DFT results

We ran r2SCAN + Boltzmann transport with a constant mean free path on hexagonal HfRuP (geometry optimized at the r²SCAN level) (remark: this method missed its lab check; a component's sign depends on the scattering that is assumed; so anisotropic that a polycrystal's value can lie far from the mean) and found that its low-field Hall coefficient R0 for H ∥ a at T = 295 K is 0.847 ×10⁻¹⁰ m³/C, its normal Hall coefficient at 295 K in a weak magnetic field parallel to c (negative for n-type conduction) is 21.1 ×10⁻¹⁰ m³/C and its ordinary Hall coefficient R0 in the weak-field limit at 295 K, averaged over directions (negative for electron-like carriers) is 7.58 ×10⁻¹⁰ m³/C.
We ran a collision-limit estimate on ωB97M-V//PBE0-D3(BJ) on the gas-phase reaction MoOCl3 → MoCl3 + O (remark: not checked against measurements) and found that its log10 of the upper-bound first-order rate constant (s⁻¹) in the high-pressure limit at 200 °C is -45.6, its log10 of the upper-bound first-order rate constant (s⁻¹) in the high-pressure limit at 300 °C is -34.7 and its log10 of the upper-bound first-order rate constant (s⁻¹) in the high-pressure limit at 400 °C is -27.1.
When the titanium–iron neutral-atom pair in isolation (lowest electronic state identified) is calculated with scalar-relativistic r2SCAN, the highest occupied one-electron energy level at an internuclear separation of 0.5 Å is -3.99 eV, the highest occupied one-electron energy level at an internuclear separation of 0.6 Å is -3.54 eV, the highest occupied one-electron energy level at an internuclear separation of 0.7 Å is -4.17 eV, the highest occupied one-electron energy level at an internuclear separation of 0.8 Å is -4.07 eV, the highest occupied one-electron energy level at an internuclear separation of 0.9 Å is -3.95 eV and the highest occupied one-electron energy level at an internuclear separation of 1 Å is -3.87 eV.
We ran B2GP-PLYP-D3(BJ)//ωB97X-D3(BJ) on gaseous IrCp(PF3) (name: (cyclopentadienyl)(trifluorophosphine)iridium) (remark: not checked against measurements; a ground state's spin is unsure) and found that its vertical IE is 7.20 eV, its first adiabatic ionization energy is 6.85 eV, its vertical first electron affinity is 1.55 eV and its adiabatic electron affinity (AEA) is 1.96 eV.
We ran B3LYP-D4/C-PCM on the fifth transition state in the aqueous cleavage of the Si-Sn bond of Si(OH)3-SnH3 (a cluster model of SiGeSn) by water (3 further explicit waters, in pure water, associative path; at this point: H transfer) and found that its Si–Sn distance to the leaving group is 4.587 Å and its magnitude of the unstable-mode frequency is 1303 1/cm.
We ran r2SCAN+rVV10 on rock salt Al0.83Sc0.17N with La on 2.08% of the cation sites (stress-free, one quasi-random Al39Sc8LaN48 cell) (remark: not checked against measurements) and found that its unit-cell edge length a is 4.168 Å.
We ran PW6B95-D3(BJ)//ωB97X-D3(BJ) on the gas-phase abstraction Nb((CH3)3CN)(N(CH3)2)3 + H → Nb(CH3C(CH2)(CH3)N)(N(CH3)2)3 + H2 (remark: the same calculation in ωB97M-V missed its lab check on activation energies) and found that its activation enthalpy at 298 K relative to the separated reactants on the doublet surface is 33.8 kJ mol⁻¹.
When gaseous MoOF⁻ (triplet, anion of: fluorooxomolybdenum) is calculated with ωB97X-D3(BJ), the Mo–O interatomic distance is 1.694 Å, the Mo–F interatomic distance is 1.930 Å and the F–Mo–O angle is 143 deg.